## SiO2 (amorphous, surface OH: 4.1 nm⁻²), band of the bend of OH bonded to Si (the highest in wavenumber of 3 such; one mode per cell) at the reacting site after the step O-H* + SiH3(NiPr2) → O-SiH3* + HNiPr2, 1.5 nm² cell
GGA-PBEsol results
remark: not checked against measurements; one small patch, and a learned potential made the glass; the product may have lower forms
infrared band strength per cell for out-of-plane polarisation: 19 km/mol

## Cl-covered Si(001)-2×1, band of the Ge-Cl stretch of Cl bonded to Ge (one mode per cell) at the reacting site before the step SiCl2(g) + Cl* → SiCl3* (at a surface Ge atom next to Ge), 2.4 nm² cell
r²SCAN+rVV10 results
remark: not checked against measurements; this method's intensities are noisy on Si and Ge, and weak ones by twofold or more
infrared band strength per cell for out-of-plane polarisation: 8.8 km/mol